Calculated properties

Compound & Case & Theory & Remark & ΔE‡ for motion of the undefected domain wall, same area of wall [eV] \\
\hline
La substituting for Hf paired with an O vacancy at the 180° domain wall on (010) in polar orthorhombic (Pca2₁) HfO$_2$ & with the tetragonal pattern kept and the polar layers in register, charge +1, defect at (0, 0, 0) and (0.25, -0.25, -0.25) of the non-polar parent's cell, 3-fold O site, one defect per 53 Å² of wall, wall moving with oxygen staying in its cation tetrahedron & r²SCAN on r²SCAN+rVV10 geometries & not checked against measurements & 0.282 \\
Ta_Al at the 180° (10$\bar{1}$0) domain wall in wurtzite AlN & the zigzag inversion boundary IDB*, charge +2, one defect per 185 Å² of wall, wall moving held flat & PBEsol on r²SCAN+rVV10 geometries & not checked against measurements & 5.594 \\
(Sc_Al, O_N) defect pair at the 180° domain wall parallel to (10$\bar{1}$0) in hexagonal wurtzite AlN & the zigzag inversion boundary IDB*, charge +1, defect at (0.333, 0.667, 0) and (-0.333, 0.333, 0) of the non-polar parent's cell, one defect per 185 Å² of wall, wall moving held flat & PBEsol on r²SCAN+rVV10 geometries & not checked against measurements & 5.594 \\
Y substituting for Zr paired with an O vacancy at the 180° domain wall on (100) in polar orthorhombic (Pca2₁) ZrO$_2$ & with the tetragonal pattern kept and the polar layers in register, charge +1, defect at (0, 0, 0) and (0.25, -0.25, 0.25) of the non-polar parent's cell, 3-fold O site, one defect per 51 Å² of wall, wall moving with oxygen staying in its cation tetrahedron & HSE06 on r²SCAN+rVV10 geometries & not checked against measurements; depends on the cell's width & 0.210 \\
proton forming a bond with one N atom in the 180° (21$\bar{3}$0) domain wall of wurtzite-structured AlN & an IDB* with a kink every 2½ cells, whose step moves those kinks, charge +1, one defect per 82 Å² of wall & PBEsol on r²SCAN+rVV10 geometries & not checked against measurements & 0.940 \\
La on the Hf sublattice at the 180° domain boundary on (110) in polar orthorhombic Hf$_{0.5}$Zr$_{0.5}$O$_2$ (Pca2_1, No. 29) & with the tetragonal pattern reversed and the polar layers in register, cations ordered in planes that alternate along c, charge -1, defect at (0, 0, 0) of the non-polar parent's cell, one defect per 74 Å² of wall, wall moving with oxygen crossing the cation plane & LDA on r²SCAN+rVV10 geometries & not checked against measurements; depends on the cell's width & 0.257 \\
a vacancy of Al paired with O in place of N at the 180° domain wall on (21-30) in wurtzite AlN & an IDB* with a kink every 2½ cells, whose step moves those kinks, charge -2, defect at (0.333, 0.667, 0) and (0.333, 0.667, -0.5) of the non-polar parent's cell, one defect per 82 Å² of wall & LDA on r²SCAN+rVV10 geometries & not checked against measurements & 0.976 \\
N vacancy at the 180° domain wall on (10$\bar{1}$0) in wurtzite AlN & the zigzag inversion boundary IDB*, charge +1, one defect per 185 Å² of wall, wall moving held flat & HSE06 on r²SCAN+rVV10 geometries & not checked against measurements & 5.947 \\
Hf_Al at the 180° (10$\bar{1}$0) domain wall in wurtzite AlN & the zigzag inversion boundary IDB*, at +2% biaxial strain across the polar axis, charge +1, one defect per 93 Å² of wall, wall moving held flat & PBEsol on r²SCAN+rVV10 geometries & not checked against measurements & 2.288 \\
N in place of O at the 180° domain wall on (11-20) in R3c LiNbO3 & the Y wall, charge -1, defect at (0.25, 0.625, 0.875) of the non-polar parent's rhombohedral cell, one defect per 82 Å² of wall & HSE06 on r²SCAN+rVV10 geometries & not checked against measurements & 0.219 \\
Ga vacancy at the 180° domain wall on (10$\bar{1}$0) in wurtzite GaN & the zigzag inversion boundary IDB*, charge -3, one defect per 99 Å² of wall, wall moving held flat & r²SCAN+rVV10 & not checked against measurements & 3.439 \\
indium impurity occupying the titanium site at a head-to-tail 90° domain wall parallel to (101) in the tetragonal phase of PbTiO$_3$ & charge -1, defect at (0.5, 0.5, 0.5) of the non-polar parent's cell, one defect per 89 Å² of wall & r²SCAN+rVV10 & not checked against measurements; a lower bound & 0.043 \\
niobium impurity occupying the titanium site at a head-to-tail 90° domain wall parallel to (101) in the tetragonal phase of PbTiO$_3$ & charge +1, defect at (0.5, 0.5, 0.5) of the non-polar parent's cell, one defect per 89 Å² of wall & PBEsol on r²SCAN+rVV10 geometries & not checked against measurements; a lower bound & 0.047 \\
F on the O sublattice at the 180° domain boundary on (010) in polar orthorhombic Hf$_{0.5}$Zr$_{0.5}$O$_2$ (Pca2_1, No. 29) & with the tetragonal pattern reversed and the polar layers in register, which is locally Pbca, cations ordered in planes that alternate along c, charge +1, defect at (0.25, 0.75, 0.25) of the non-polar parent's cell, 3-fold O site, one defect per 53 Å² of wall, wall moving with oxygen crossing the cation plane & r²SCAN on r²SCAN+rVV10 geometries & not checked against measurements & 0.774 \\
O–H⁺ bonded proton at the (100)-plane 180° domain wall in Pca2₁ orthorhombic HfO$_2$ & with the tetragonal pattern kept and the polar layers in register, charge +1, defect at (0.25, 0.25, 0.25) of the non-polar parent's cell, 4-fold O site, one defect per 51 Å² of wall, wall moving with oxygen staying in its cation tetrahedron & HSE06 on r²SCAN+rVV10 geometries & not checked against measurements; depends on the cell's width & 0.337 \\
O–H⁺ bonded proton at the (100)-plane 180° domain wall in Pca2₁ orthorhombic ZrO$_2$ & with the tetragonal pattern reversed and the polar layers in register, charge +1, defect at (0.25, 0.75, 0.25) of the non-polar parent's cell, 3-fold O site, one defect per 51 Å² of wall, wall moving with oxygen crossing the cation plane & PBEsol on r²SCAN+rVV10 geometries & not checked against measurements & 0.086 \\
missing O atom at the (100) 180° domain wall of ferroelectric orthorhombic Hf$_{0.5}$Zr$_{0.5}$O$_2$ (space group Pca2₁) & with the tetragonal pattern kept and the polar layers in register, cations ordered in planes that alternate along c, charge 0, defect at (0.25, 0.75, 0.25) of the non-polar parent's cell, 3-fold O site, one defect per 51 Å² of wall, wall moving with oxygen staying in its cation tetrahedron & HSE06 on r²SCAN+rVV10 geometries & not checked against measurements; depends on the cell's width & 0.297 \\
Ga on the Zr sublattice at the 180° domain boundary on (010) in polar orthorhombic ZrO$_2$ (Pca2_1, No. 29) & with the tetragonal pattern reversed and the polar layers in register, which is locally Pbca, charge -1, defect at (0, 0, 0) of the non-polar parent's cell, one defect per 54 Å² of wall, wall moving with oxygen crossing the cation plane & r²SCAN on r²SCAN+rVV10 geometries & not checked against measurements & 0.688 \\
Y in place of Hf paired with a vacancy of O at the 180° domain wall on (010) in polar orthorhombic (Pca21) HfO2 & with the tetragonal pattern reversed and the polar layers in register, which is locally Pbca, charge +1, defect at (0, 0, 0) and (-0.25, -0.25, -0.25) of the non-polar parent's cell, 3-fold O site, one defect per 53 Å² of wall, wall moving with oxygen crossing the cation plane & LDA on r²SCAN+rVV10 geometries & not checked against measurements & 0.840 \\
Mg in place of Al at the 180° domain wall on (21-30) in wurtzite AlN & an IDB* with a kink every 2½ cells, whose step moves those kinks, charge -1, one defect per 123 Å² of wall & LDA on r²SCAN+rVV10 geometries & not checked against measurements & 1.448 \\
In on the Hf sublattice at the 180° domain boundary on (010) in polar orthorhombic Hf$_{0.5}$Zr$_{0.5}$O$_2$ (Pca2_1, No. 29) & with the tetragonal pattern reversed and the polar layers in register, which is locally Pbca, cations ordered in planes that alternate along c, charge -1, defect at (0, 0, 0) of the non-polar parent's cell, one defect per 53 Å² of wall, wall moving with oxygen crossing the cation plane & PBEsol on r²SCAN+rVV10 geometries & not checked against measurements & 0.729 \\
O–H⁺ bonded proton at the (100)-plane 180° domain wall in Pca2₁ orthorhombic Hf$_{0.5}$Zr$_{0.5}$O$_2$ & with the tetragonal pattern reversed and the polar layers in register, cations ordered in planes that alternate along c, charge +1, defect at (0.25, 0.25, 0.25) of the non-polar parent's cell, 4-fold O site, one defect per 51 Å² of wall, wall moving with oxygen crossing the cation plane & LDA on r²SCAN+rVV10 geometries & not checked against measurements & 0.138 \\
substitutional In atom occupying the Li site at the (11$\bar{2}$0) wall between 180° domains in R3c LiNbO$_3$ & the Y wall, charge +2, defect at (0.25, 0.25, 0.25) of the non-polar parent's rhombohedral cell, one defect per 82 Å² of wall & r²SCAN+rVV10 & not checked against measurements & 0.212 \\
Y substituting for Hf paired with an O vacancy at the 180° domain wall on (010) in polar orthorhombic (Pca2₁) Hf$_{0.5}$Zr$_{0.5}$O$_2$ & with the tetragonal pattern kept and the polar layers in register, cations ordered in planes that alternate along c, charge +1, defect at (0, 0, 0) and (0.25, -0.25, 0.25) of the non-polar parent's cell, 3-fold O site, one defect per 53 Å² of wall, wall moving with oxygen staying in its cation tetrahedron & PBEsol on r²SCAN+rVV10 geometries & not checked against measurements & 0.127 \\
vacancy of O at the 180° domain wall on (11-20) in R3c LiNbO3 & the Y wall, charge +2, defect at (0.875, 0.25, 0.625) of the non-polar parent's rhombohedral cell, one defect per 82 Å² of wall & HSE06 on r²SCAN+rVV10 geometries & not checked against measurements & 0.219 \\
Al in place of Zn at the 180° domain wall on (10-10) in wurtzite ZnO & the zigzag inversion boundary IDB*, charge +1, one defect per 201 Å² of wall, wall moving held flat & r²SCAN on r²SCAN+rVV10 geometries & not checked against measurements & 2.891 \\
H in place of O at the 180° domain wall on (21-30) in wurtzite ZnO & an IDB* with a kink every 2½ cells, whose step moves those kinks, charge +1, one defect per 89 Å² of wall & PBEsol on r²SCAN+rVV10 geometries & not checked against measurements & 0.482 \\
(Y_Al, O_N) defect pair at the 180° domain wall parallel to (10$\bar{1}$0) in hexagonal wurtzite AlN & the zigzag inversion boundary IDB*, charge +1, defect at (0.333, 0.667, 0) and (0.333, 0.667, -0.5) of the non-polar parent's cell, one defect per 93 Å² of wall, wall moving held flat & PBEsol on r²SCAN+rVV10 geometries & not checked against measurements & 2.868 \\
Zn_Al at the 180° (21$\bar{3}$0) domain wall in wurtzite AlN & an IDB* with a kink every 2½ cells, whose step moves those kinks, charge -1, one defect per 82 Å² of wall & r²SCAN+rVV10 & not checked against measurements & 1.025 \\
substitutional Sn atom occupying the Nb site at the (11$\bar{2}$0) wall between 180° domains in R3c LiNbO$_3$ & the Y wall, charge -1, defect at (0, 0, 0) of the non-polar parent's rhombohedral cell, one defect per 82 Å² of wall & r²SCAN on r²SCAN+rVV10 geometries & not checked against measurements & 0.214 \\
Sr substituting for Hf paired with an O vacancy at the 180° domain wall on (100) in polar orthorhombic (Pca2₁) HfO$_2$ & with the tetragonal pattern reversed and the polar layers in register, charge 0, defect at (0, 0, 0) and (0.25, -0.25, 0.25) of the non-polar parent's cell, 3-fold O site, one defect per 51 Å² of wall, wall moving with oxygen crossing the cation plane & HSE06 on r²SCAN+rVV10 geometries & not checked against measurements & 0.097 \\
Ca_Al at the 180° (21$\bar{3}$0) domain wall in wurtzite AlN & an IDB* with a kink every 2½ cells, whose step moves those kinks, charge -1, one defect per 82 Å² of wall & r²SCAN+rVV10 & not checked against measurements & 1.025 \\